Compound & Symmetry & System & Functional & Result \\
\hline
ScRhPtIn & I-4m2 & - & MACE-MPA-0 (machine-learned potential) & mean atomic volume 17 Å³ per atom \\
wurtzite-stannite MgCu2SiS4 & - & Fe substituting for Mg (Fe_Mg), 1 in 4 & DFT-PBEsol & total magnetic moment per cell 4 μ_B; maximum spin magnetic moment on a single atom 3.020 μ_B \\